DFT results

PET-OMat-S (machine-learned potential) predicts that cubic perovskite strontium hafnate has a total energy with respect to the I4/mcm structure of 27.94 meV per atom.
DFT-PBE predicts that thallium tetrafluoroaluminate (C2/c) (remark: doubtful: it includes the strain energy of another functional's geometry) has a total energy with respect to the I4/mcm structure of -0.87 meV per atom.
PET-MAD-S 1.6 (machine-learned potential) predicts that indium monosulfide (Pm-3m) has a total energy with respect to the I4/mcm structure of 354.8 meV per atom.
DFT-PBE predicts that TaSrNO2 (Ama2) (remark: doubtful: it includes the strain energy of another functional's geometry) has a total energy with respect to the I4/mcm structure of -46.06 meV per atom.
SevenNet-l3i5 (machine-learned potential) gives cubic LaAlO3 (Pm-3m) a total energy with respect to the I4/mcm structure of 5.84 meV per atom.
MS2 predicts that cubic SrRuO3 (Pm-3m) (remark: doubtful: it includes the strain energy of another functional's geometry) has a total energy with respect to the I4/mcm structure of 15.96 meV per atom.
DFT (LDA) predicts that SrSnO3 (Imma) has a total energy with respect to the I4/mcm structure of -4.46 meV per atom.
DFT-r2SCAN predicts that AlTlH4 (C2/c) (remark: doubtful: it includes the strain energy of another functional's geometry) has a total energy with respect to the I4/mcm structure of -15.19 meV per atom.